With DFT (r2SCAN), we obtain for platinum at the Σ17 (530)[001] symmetric tilt boundary of bcc Mo (substituting for Mo 0.5 Å from the boundary plane, one solute atom per 0.87 nm²) (remark: this method missed its lab check) an E_seg vs. substitutional solute in bulk Mo (E_seg < 0: segregation favored) of -1.39 eV.

With a mean-field microkinetic model on RPBE//rev-vdW-DF2 (worse than guessing on published processes), we obtain for thermal ALD of Mo2N on Mo/N-terminated β-Mo2N(001) from MoF5, then N2H4 (doses: 10 Pa for 2 s then 100 Pa for 10 s, with 5 s purges) (remark: this model missed its lab check; the model lacks some of a nitride's states, so a lack of growth may be false; growth from the precursor alone may be false; saturation is unsure, as dense layers rebuild the surface; no growth of Mo2N; that may be false, as this functional puts deposition too far uphill) a net Mo growth per cycle at 400 °C of 0.00 atoms/nm² and a net N growth per cycle at 400 °C of 0.00 atoms/nm².

Calculations on the etch step (*Si)SiCl3 + *Ge-Cl → *Si-*Ge + SiCl4(g), where the two that stay were already bonded before the step (SiCl4 leaving, with a neighbour's Cl; once the site has reacted with 2 HCl) on (100)-oriented Si0.5Ge0.5 with a 2×1 surface whose dimer atoms each carry one Cl (at the Si that starts bonded to Cl at 2.04, Cl at 2.04, Cl at 2.04 and Si at 2.38 Å, whose 2.38 Å bond breaks, 1.22 nm² cell) with HSE06-D3(BJ)//r2SCAN+rVV10 with a ωB97M-V cluster correction (remark: r2SCAN+rVV10 missed its lab check on barriers; includes the strain of a crowded layer; may include the relief of strain in an etched pit; one random arrangement of the alloy) yield a ΔE‡_rev (adsorbed products → TS) of 0.93 eV.

Calculations on SiH3SiHSiH3 adsorbed on Ni/Si-terminated NiSi(111) precovered with 1.7 CH2CHCH2 per nm² (1.16 nm² cell) with rev-vdW-DF2 yield a net QTAIM charge on the adsorbate of -0.08 e, an adsorption-induced work function change of 0.20 eV and a harmonic ν_max of the adsorbate of 2142 1/cm.

Calculations on a Rh substitutional on Hf in monoclinic hafnium oxide (charge +2, spin 3/2, about C1 symmetry, nucleus: O with 3 Hf at 2.16 to 2.21 Å, 2.85 Å from the atom with the most spin) with DD-PBE0 on HSE06 geometries (remark: a lower, rearranged state exists) yield a Fermi contact hyperfine coupling a_iso of ¹⁷O of -15.3 MHz, a ¹⁷O dipolar hyperfine coupling T (A∥ = a_iso + 2T) of -39.3 MHz, an electric quadrupole interaction constant eQV_zz/h of O-17 of -12.5 MHz and a ∫(ρ↑ − ρ↓) dV over the atom's Voronoi cell of 0.760 electrons.

With optB86b-vdW, we obtain for a bilayer of GaSe-type GaInTe2 (Te-Ga-In-Te from the bottom) on GaSe-type GaInTe2 (Te-In-Ga-Te from the bottom) in AbbA CbbC stacking (sites lettered from the bottom, anions in capitals) (remark: not checked against measurements) an E_VBM − E_vac (top side) of -5.130 eV and a CBM vs. vacuum (top surface) of -4.370 eV.

Calculations on a C atom (in C2H5O; bonded to 2 H, O and C) of reacted Si(OEt)4 (split into C6H15FO3Si (with F from the slab, with no bond to the surface) and C2H5O (on Si)) on Si(100)-(2×1) with two F atoms per dimer, one at each end (coverage 0.85 per nm²) with PBEsol ΔSCF on r2SCAN+rVV10 geometries (remark: not checked against measurements; other products may be lower) yield a C 1s CLS relative to the free Si(OEt)4 molecule, C bound to 2 H, O and C of -0.30 eV.

Calculations on diffusion of the Al self-interstitial in bulk corundum Al2O3 (charge +3) with hybrid DFT (HSE06) (remark: the same calculation in r2SCAN missed its lab check; no finite-size charge correction) yield an Em of 1.39 eV.

Calculations on an O vacancy near the interface of SiO2 on Si0.75Ge0.25(110) at the in-plane lattice constant of Si (4.3 Å into the amorphous SiO2 from interface 1, at a site bonded to 2 Si) with hybrid DFT (HSE06) (remark: one site in one model) yield a total spin moment in charge state +2 of 0.00 Bohr magnetons and a minimum Si–Si distance across the vacancy (q = +2) of 4.83 angstrom.

With LAK on r2SCAN geometries, we obtain for an O atom (bonded to 3 Ga; 2.82 Å from the defect) at an O vacancy (charge 0; the missing O was bonded to 3 Ga; nearest metals Ga at 1.4 Å, Ga at 1.8 Å, Ga at 2.2 Å, Ga at 2.8 Å and Ga at 3.0 Å) in a-Ga2O3 (remark: such values missed their lab check; a learned potential made the glass) a ¹⁷O quadrupole coupling C_Q (eQV_zz/h) of 3.59 MHz.

With RPBE//rev-vdW-DF2, we obtain for SiN(C(CH3)(NCH3))(CH3)_ad → Me-amd_ad + Si_ad at the cobalt (0001) surface (Me-amd: N,N'-dimethylacetamidinate) a forward barrier Ea,fwd, referenced to the adsorbed reactant of 0.77 eV.

Calculations on a Zn substitutional on La in hexagonal lanthanum oxide [P-3m1] (charge 0, spin 1/2, about Cs symmetry, nucleus: La with 7 O at 2.31 to 2.70 Å, 2.7 Å from the atom with the most spin) with DD-PBE0 on HSE06 geometries (remark: a lower, rearranged state exists; the isotropic part lacks core polarization) yield a ¹³⁹La Fermi contact hyperfine coupling of -9.36 MHz and a b(¹³⁹La) (A∥ = a_iso + 2b) of 25.1 MHz.

With ωB97X-D3(BJ), we obtain for the protonolysis reaction W(NH2)2Cl4(g) + NH3(g) → W(NH2)3Cl3(g) + HCl(g) a S(TS) − ΣS(isolated starting reactants) at 298 K and 1 bar for step 1 of 2 on the singlet path of -157.9 J/(mol K) and a ZPE(TS) − ΣZPE(separated reactants) for step 1 of 2 on the singlet path of 9.5 kJ mol⁻¹.

With PBEsol ΔSCF on r2SCAN+rVV10 geometries, we obtain for an N atom (bonded to 2 C and Zr; one of 2 alike) of intact adsorbed Zr(NMe2)4 on p(2×2) asymmetric-dimer reconstruction of clean Ge(100) (coverage 0.78 per nm²) (remark: not checked against measurements) a nitrogen 1s binding energy minus that of nitrogen bonded to 2 carbon atoms and one zirconium atom in gaseous Zr(NMe2)4 of 0.09 eV.

With PBE0-D3(BJ)//ωB97X-D3(BJ), we obtain for the protolysis reaction Al(CH3)2Cl(g) + (CH3)3CNH2(g) → Al((CH3)3CNH)(CH3)2(g) + HCl(g) an enthalpy change of the reaction at 298 K of 78.6 kJ mol⁻¹.

Calculations on Ge on Hf's site in HfC [Fm-3m] (rich limits set by the pure elements or spontaneous vacancies, ignoring other compounds) with PBEsol on r2SCAN geometries (remark: not checked against measurements) yield a heat of solution of bulk germanium at the Hf-rich limit of 5.74 eV and a heat of solution of bulk germanium at the C-rich limit of 4.52 eV.

With DFT (r2SCAN), we obtain for the (100) surface plane of zinc telluride [F-43m] (18.3 Å slab, with a stepped cut in a cell of 6.12 × 6.12 Å, for the outermost Zn atom) (remark: the clean faces are a reconstruction, which may need heat to form; may depend on the slab's thickness) a net Bader charge of 0.48 e and a minimum Zn-Te distance of 2.438 angstrom.

Calculations on a Sb substitutional on N in aluminum nitride (charge +2, spin 1, about Cs symmetry, nucleus: Al with 3 N at 1.85 to 1.86 Å and 1 Sb at 2.44 Å, 2.44 Å from the atom with the most spin) with r2SCAN on HSE06 geometries (remark: the isotropic part lacks core polarization) yield a ²⁷Al isotropic hyperfine coupling constant of -7.84 MHz and an axial part b of the aluminum-27 hyperfine interaction (A∥ = A_iso + 2b) of 1.42 MHz.

Calculations on an ordered monolayer of the phosphonic acid C12H27O3P (R-PO(OH)2 → RPO3H* + H*, R = dodecyl, H* on a surface anion) on bare monoclinic ZrO2(001) (2.48 molecules per nm², 2 per cell) with r2SCAN+rVV10 on rev-vdW-DF2 geometries (remark: not checked against measurements; the surface may rebuild to a lower form; protons moved, so the layer isn't quite the equation's product; includes a rearrangement of the surface) yield a SAM formation energy per molecule vs the unfunctionalized surface and gas-phase precursor (negative if exothermic) of -4.88 eV.

Calculations on Ru2Al3 [I4/mmm] (Os2Al3-type structure, in shear on (110) along [1-10], other stresses relaxed) with RPBE (remark: the same calculation in r2SCAN missed its lab check) yield an ideal shear strength (first maximum of the true stress) of 13.2 GPa.

Calculations on interstitial H near the interfaces of ZrO2 on an interfacial SiO2 layer on Si(001) (2.0 Å into the amorphous ZrO2 from interface 3, the second interface of SiO2 with ZrO2, bonded to 1 O at charge +1, bonded to 2 Zr at charge -1, Fermi level at the VBM of Si, against H2 molecules) with DFT (r2SCAN) (remark: one site in one model; not checked against measurements) yield an E_form(q = +1) of 0.19 eV.

Calculations on gaseous Mg(OH) (name: hydroxomagnesium) with binary-encounter-Bethe (BEB) theory on G0W0 levels//ωB97X-D3(BJ) (remark: not checked against measurements) yield an electron energy at the peak of the ionisation cross section of 59 eV.

With DFT (PBEsol), we obtain for Sn_4 on F-terminated TiN(111), F filling every site of the next N layer (lowest form found, unreacted with the surface) (remark: the same calculation in r2SCAN+rVV10 missed its lab check; an idealized termination) a fragmentation energy into adsorbed clusters of 2 and 2 atoms of 4.28 eV.

Calculations on an O atom (of a hydroxyl; neighbours In at 2.17 Å (which has 5 O), In at 2.30 Å (5 O), In at 2.36 Å (5 O); H at 0.970 Å; 0.97 Å from the defect) at two interstitial H from a split H2 (charge 0; as one H on metal and a hydroxyl; the metals nearest to either H are In at 1.8 Å, Zn at 2.3 Å, Zn at 2.4 Å, In at 2.8 Å and In at 2.8 Å) in a-InZnO (In:Zn = 5:1) with DFT (r2SCAN) (remark: not checked against measurements; a learned potential made the glass; with the core hole its sign may differ) yield a ΔEB(O 1s, initial state) with respect to the pristine-film O average of 1.50 eV and an initial-state contribution to the O 1s binding energy shift, referenced to the same atom with no defect present of 1.85 eV.

With r2SCAN+rVV10, we obtain for (La, V) co-doped monoclinic ZrO2 (P21/c) with 9.38% La and 9.38% V on the cation sites (stress-free, one quasi-random Zr26La3V3O64 cell) a crystallographic density of 5.729 g/cc and an effective polar optical phonon frequency of 301 1/cm.

Calculations on the reaction Ti(CH3CH(CH3)O)2* → Ti(CH3CH(CH3)O)(CH3C(CH3)O)* + H* on Si/Ti-terminated Ti5Si3(0001) with RPBE//rev-vdW-DF2 (remark: the program warned about an electronic state) yield a forward barrier Ea,fwd, referenced to the adsorbed reactant of 0.63 eV.

With HSE06 on r2SCAN geometries, we obtain for a Ga atom (bonded to 4 O; 2.30 Å from the defect) at interstitial H (charge +1; as a hydroxyl; nearest metals Ga at 2.3 Å, Ga at 2.6 Å, In at 2.7 Å, Ga at 2.8 Å and In at 3.0 Å) in amorphous In-Ga-Zn oxide (In:Ga:Zn = 1:2:1) (remark: such values missed their lab check; a learned potential made the glass) a ⁷¹Ga quadrupolar coupling constant C_Q of -23.9 MHz.

With ωB97X-D3(BJ), we obtain for the transition state of the gas-phase protolysis MoCp2Cl2 + HI → MoCpCl2I + CpH (triplet path, step 2 of 2) an imaginary-mode wavenumber (magnitude) of 149 1/cm, a Hirshfeld partial charge summed over the first reactant's atoms of 0.34 e and a net unpaired spin population on the atoms from the first reactant of 1.70.

With DFT (r2SCAN), we obtain for a C–C defect pair (C_S–C_S) in 2H-molybdenum disulfide (2H polytype, at the measured lattice, charge -2, D3h symmetry, local vibrational mode: the 2nd highest of 4, shared by the defect's C and C, 2-fold degenerate) a fraction of the mode's kinetic energy on the other of the two defect C atoms of 0.46, a kinetic energy distribution (KED) fraction for one of the two C atoms in the defect of 0.44, a mode KE fraction on one Mo at 2.03 Å from defect C (higher of 2 values) of 0.03, a fraction of the mode's kinetic energy on a Mo atom 2.03 Å from the defect's C atom (smaller fraction of 2 such atoms) of 0.03 and a fractional contribution to the mode kinetic energy from a Mo neighbour 2.02 Å away from the C of the defect of 0.03.

With RPBE//r2SCAN+rVV10, we obtain for the ligand transfer F* + SiCl4 → Cl* + SiFCl3, which hands Cl to a top Al atom (originally bonded to 5 F) on (11-20)-oriented α-AlF3 (1.39 nm² cell) (remark: not checked against measurements) a ΔE of the deepest bound state found vs. the separated reactants of -0.08 eV and an energy change from the most tightly bound state found to the separated products of -0.01 eV.

Calculations on a C substitutional on Ga in ordered Ga0.25Al0.75P [P-43m] (an ordered alloy) with DFT (r2SCAN) yield a d_min(C–P), q = +1 of 1.97 angstrom, an off-center displacement of C (charge state +1) of 0.02 angstrom, a d_min(C–P), q = 0 of 2.03 angstrom, an off-center displacement of C (charge state 0) of 0.01 angstrom, a d_min(C–P), q = -1 of 1.84 angstrom and an off-center displacement of C (charge state -1) of 0.86 angstrom.

Calculations on the reaction Sc(Me-amd)Cp2* → Sc(Me-amd)(Cp)* + (Cp)* on Al/Sc-terminated Al3Sc(111) precovered with 15.3 Al per nm² (2.03 nm² cell, Me-amd: N,N'-dimethylacetamidinate) with r2SCAN+rVV10//rev-vdW-DF2 (remark: the same calculation in rev-vdW-DF2 missed its lab check on clean surfaces' barriers; the surface itself rearranges; the layer rearranges into a higher form than its reference, and a lower one may exist; the path may rise further; only an estimate, as no saddle converged) yield a forward barrier Ea,fwd, referenced to the adsorbed reactant of 0.95 eV and a transition-state energy referenced to the vapor-phase reactant of 0.14 eV.